RPBE//rev-vdW-DF2 predicts that the reaction Ir(EtCp)(cod)* → Ir(EtCp)* + cod* on Ir(211) precovered with 1.1 (EtCp) per nm² (1.82 nm² cell, cod: 1,5-cyclooctadiene) (remark: the layer rearranges into a higher form than its reference, and a lower one may exist; close to its periodic image, so may depend on the cell's size; the search may have missed a lower arrangement of the layer; the clean surface was searched harder than the layer; only an estimate, as no saddle converged) has a ΔΔE_TS (covered − clean, each vs. gas phase) of 1.04 eV.